First-principles data

1. InGaZnO4 with an amorphous structure, O atom (bonded to 1 In and 2 Ga at 1.89 to 2.13 Å), defect-free, quenched sample 6: r2SCAN (remark: such values missed their lab check; a learned potential made the glass) quadrupole coupling C_Q of ¹⁷O -4.01 MHz, field-gradient asymmetry η 0.48